First-principles data

second transition state in the aqueous cleavage of the Si-N bond of SiCl(OH)2-NHSiH3 (a cluster model of nitride with leftover Cl) by HF2⁻ with NH4⁺, 3 further explicit waters, etchant at 1 mol/L, its parts already together, associative path; at this point: 2 H transfers by ωB97M-V/SMD//B3LYP-D4 → Wiberg index of the scissile Si–N bond to the leaving group 0.62, charge of the central Si in Knizia's intrinsic atomic orbital scheme 1.78 e, IAO charge on the leaving N -1.07 e
a Ga vacancy with added 2 H near the interface of pseudomorphic Al0.25Ga0.75N on GaN(0001), 4.2 Å into the Al0.25Ga0.75N from interface 1, the Ga face, (0001), of GaN against Al0.25Ga0.75N by HSE06 (remark: one site in one model; not checked against measurements) → binding energy of 2 H relative to free atoms (positive = bound), in charge state 0 before and after 9.55 eV, binding energy of 2 H relative to free atoms (positive = bound), in charge state -1 before and after 9.78 eV, E_b relative to 2 isolated H atoms (E_b > 0 if bound), E_F at midgap of GaN 9.78 eV, E_b(2 H), free-atom reference, positive if bound, E_F at E_C(GaN) 7.30 eV
one Ni interstitial in hydrogenated amorphous silicon carbide, a-SiC:H, at 42% H, charge +1, mean over cells' lowest sites by r²SCAN (remark: this method missed its lab check; the glass is a bond-switching model) → distance between Ni and the closest atom 1.61 Å
ZB indium(III) phosphide, substitutional Sb on the In site, in its lowest form at each charge by HSE06 → change in defect formation energy at -1.5% volumetric strain under hydrostatic deformation, charge state 0 80 meV, change in defect formation energy at +1.5% volumetric strain under hydrostatic deformation, charge state 0 -78 meV, change in defect formation energy at -2% biaxial strain in the (001) plane for charge state 0 80 meV, change in defect formation energy at +2% biaxial strain in the (001) plane for charge state 0 -112 meV, ΔE^f (q = 0, σ ∥ [110], ε = -1%) 13 meV, ΔE^f (q = 0, σ ∥ [110], ε = +1%) -40 meV
gas-phase ligand exchange MoO2I2 + (CH3)2NNH2 → MoO2(CH3N(CH3)NH)I + HI by r2SCAN-D4//ωB97X-D3(BJ) (remark: the same calculation in ωB97M-V missed its lab check on transition metals' reaction enthalpies) → enthalpy of reaction at 298 K -1.5 kJ mol⁻¹
amorphous Al2O3 on amorphous InGa3Zn2O8, Al atom (bonded to 4 O at 1.74 to 1.83 Å; 2.7 Å from the defect's centre; 2.7 Å into the amorphous Al2O3 from the interface) at an O vacancy with added 2 H (charge +4; 0.4 Å into the amorphous Al2O3 from the interface) in a stack by HSE06 ΔSCF (remark: atoms' shifts narrowly missed their lab check; one small model of the interface; includes a wider rearrangement of the stack; an unsure alignment; the passivant doesn't stay bonded at the defect; the frozen core made Al's shifts 12% off in test molecules) → Al 2p binding energy shift relative to the average inside the defect-free amorphous Al2O3 1.45 eV
orthorhombic Pmc2₁ MgZnO2 with In at 2.6×10²¹ cm⁻³ on 12.5% of Mg sites, ordered alloy, periodic array of neutral dopants, at the undoped r2SCAN lattice, no spin-orbit coupling by r²SCAN (remark: the same calculation in HSE06 missed its lab check; the mass is rough, as the band is strongly mixed) → electron optical effective mass 0.671 m_e, unscreened plasma frequency 2.33 eV
amorphous In-Ga-Zn-O (In:Ga:Zn = 2:1:2), In atom (bonded to 6 O; 3.85 Å from the defect) at interstitial H (charge +1; as a hydroxyl; nearest metals Zn at 2.5 Å, In at 2.6 Å, In at 2.7 Å, Zn at 2.9 Å and In at 3.1 Å) by r²SCAN (remark: such values missed their lab check, which had only other elements; a learned potential made the glass) → C_Q(¹¹⁵In) -198 MHz, η (EFG) 0.73